First-principles data

Compound	Case	Method	Remark	Zero-point correction to the solution energy at the most stable site (from triplet O2 gas) [eV]	Zero-point correction to the activation energy of permeation (from triplet O2 gas) [eV]	Zero-point vibrational correction to E_a for diffusion [eV]
one additional O atom incorporated in an amorphous Ru₅₀Ti₅₀ matrix	ensemble average over cells	r2SCAN meta-GGA	not checked against measurements; a learned potential made the glass	0.03	0.01	-0.02